DFT results

- CH₂C on Al-terminated D0₂₃-ZrAl₃(110): rev-vdW-DF2 shortest C–Al bond length between adsorbate and surface 1.96 Å, shortest C–Zr bond length between adsorbate and surface 2.44 Å, carbon–carbon bond length in the adsorbate 1.40 Å, intra-adsorbate C–H bond length 1.10 Å
- monoclinic zirconia, Al-F pair (AlZr–FO), charge +1, spin 1/2, on the O site with 3 Zr at a mean 2.09 Å, about C1 symmetry, nucleus: O with 4 Zr at 2.15 to 2.32 Å, 2.55 Å from the atom with the most spin: HSE06 (remark: a lower, rearranged state exists) PAW-sphere p spin population of the atom 0.018 electrons
- elementary step Pt(CH₃)₂(CO)₂* → Pt(CH₂)(CH₃)(CO)₂* + H* on the I-precovered (5.7 per nm²) Si-terminated PtSi(011) surface, axes b < a < c, 1.58 nm² cell: rev-vdW-DF2 (remark: this method missed its lab check on clean surfaces' barriers; the surface itself rearranges) activation energy from the adsorbed reactant 2.50 eV, TS energy vs. gas-phase reactant 2.07 eV
- amorphous In-Ga-Zn-O (In:Ga:Zn = 3:1:2), O atom (bonded to 3 In and 1 Zn; 3.70 Å from the defect) at interstitial H (charge -1; as a hydroxyl; nearest metals Ga at 2.6 Å, In at 2.7 Å, In at 2.7 Å, Zn at 2.8 Å and Zn at 2.8 Å): r²SCAN (remark: not checked against measurements; a learned potential made the glass; metals trap two of the electrons, and in HSE06 such forms are almost never as stable as charge +1; includes a lasting rearrangement of the glass; without the cell's charged background, about 0.2 eV higher per unit of positive charge; with the core hole its sign may differ) O 1s binding energy shift without final-state effects, relative to the O average in the defect-free film 0.23 eV, ΔEB(O 1s, initial state) with respect to the same site in the defect-free cell -0.06 eV